First-principles data

- CsC$_2$O$_2$ (No. 12), neutral interstitial H atom, 40-atom supercell, elemental reference states: LDA (remark: doubtful: it includes the strain energy of another functional's geometry) formation enthalpy 1.28 eV
- PdFe$_4$Hf$_5$ (No. 123), (110)-oriented surface, film 8.7 angstroms in thickness: r2SCAN calculated energy gap 0.00 eV
- LaPtGe2 (Cmcm): rev-vdW-DF2 (remark: doubtful: it includes the strain energy of another functional's geometry) formation energy -0.96 eV/atom
- Sn$_2$AuCo$_3$ (No. 164): PBEsol polycrystalline transverse sound velocity 2.146 km/s, Debye temperature (elastic) 296.0 K
- Co$_4$Mn$_2$PdFe$_2$ (No. 12): PET-OMat-S (machine-learned potential) formation energy 0.05 eV/atom
- durangite (AlNaAsO$_4$F), (010)-oriented surface, film 8.5 angstroms in thickness: HSE06 ionization potential (IP) 5.23 eV
- Ga$_2$In$_2$P$_3$As (No. 156), (11$\bar{2}$0)-oriented surface, film 8.0 angstroms in thickness: HSE06 mean nearest-neighbor separation 2.418 Å, slab thickness between the outermost nuclei 6.997 Å, shortest interatomic distance 2.293 Å
- CrAu8Ag2 (P-1): r2SCAN (remark: not the ground state) electronic DOS in a window of about ±0.4 eV centered on the Fermi energy 0.315 states/eV per atom, spin polarisation near the Fermi level 14.23 %, largest local spin magnetic moment μ$_{spin}$ 3.889 μB
- Mg5Zn3O8 (P3m1), neutral Mg vacancy (site 2 of 5), 48-atom cell: OFR2 net spin magnetisation per cell 1.999 μB, largest local spin magnetic moment μ$_{spin}$ 0.204 μB
- V3Ru4Zn (R-3m), (11-20) surface, 8.4 Å film: HSE06 electronic DOS in a window of about ±0.2 eV centered on the Fermi energy 0.455 states/eV per atom
- PbCa$_2$I$_6$ (No. 162): LDA calculated minimum direct band gap 3.214 eV
- Mg2Ta2O7 (P-1): MACE-MPA-0 (machine-learned potential) cell volume per atom 13.1 Å3/atom
- AlIn$_2$Sc$_5$ (No. 69): r2SCAN electronic DOS in a window of about ±0.4 eV centered on the Fermi energy 1.083 states/eV per atom
- Zr2TaFe (P4mm), (110) surface, 4.4 Å film: PBEsol net spin moment 0.00 Bohr magnetons per atom
- Ni$_5$Ge (No. 67), (110)-oriented surface, film 8.1 angstroms in thickness: HSEsol (remark: doubtful) WF 4.71 eV
- Zn$_9$ScMg$_2$ (No. 12), neutral Sc on the Mg site, 36-atom supercell, elemental reference states: r²SCAN+D3(BJ) formation enthalpy -1.15 eV
- WFr$_2$OCl$_5$ (No. 107), (100)-oriented surface, film 7.1 angstroms in thickness: r2SCAN surface energy σ 0.11 J m-2
- TcCs$_2$F$_6$ (No. 164), neutral F vacancy, 27 atoms/cell: r2SCAN electronic DOS in a window of about ±0.4 eV centered on the Fermi energy 0.944 states/eV per atom
- Ga$_6$HgAg$_3$Ba$_2$ (No. 187): PBEsol density ρ 7.901 g/cc, mean nearest-neighbor separation 2.845 Å, a 5.755 Å, cell length c 8.917 Å, average distance from Ag to its 6 nearest neighbors 2.763 Å, average distance from Hg to its 6 nearest neighbors 2.833 Å
- Sc5Ni4Zn (P4/mmm), (101) surface, 12.4 Å film: PBEsol WF 3.82 eV
- MoWTa$_2$S$_8$ (No. 156), S-site Cl (site 6 of 8), substitution level 1/32: r²SCAN+rVV10 (remark: doubtful: the cells may differ in a second way, such as a distortion that only some of them made, so their differences needn't come from the stated change) electronic DOS in a window of about ±0.4 eV centered on the Fermi energy 0.344 states/eV per atom
- Ag$_4$HfSc (No. 123): PBEsol electronic DOS in a window of about ±0.2 eV centered on the Fermi energy 0.467 states/eV per atom
- La3Bi7, (010) film, about 13 Å thick, with As for the outermost Bi: PBEsol mean nearest-neighbor separation 3.349 Å, thickness excluding van der Waals radii 9.917 Å, shortest interatomic distance between a substituted site and the remainder of the film 3.420 Å
- BaSnNb2O8 (C2/m): r2SCAN (remark: doubtful) m$_e$* 2.05 mₑ